Computed values

Formula, System, Functional, Remark, "Adsorption energy for molecular (undissociated) adsorption, negative if favorable [eV]"
amorphous SiO2 with 4.1 OH per nm², "tetrakis(dimethylamido)molybdenum adsorbed on a full inhibitor layer of acetic acid (bound by AcOH + OH* → C2H3O2* + H2O; 3.4 per nm²), less one molecule per cell,, 1.45 nm² cell", rev-vdW-DF2//r²SCAN+rVV10, not checked against measurements; one patch of a glass that a learned potential made; the slab has a lower form, -0.61
"β-Si3N4(0001) with mixed OH/NH termination (6.0 and 6.0 groups per nm², respectively)", "tricarbonyl(trimethylenemethane)ruthenium adsorbed on a full inhibitor layer of (dimethylamino)trimethylsilane (bound by SiMe3(NMe2) + H* → SiC3H9* + C2H7N; 2.0 per nm²), less one molecule per cell,, 1.50 nm² cell", r²SCAN+rVV10, not checked against measurements; the slab has a lower form, -0.70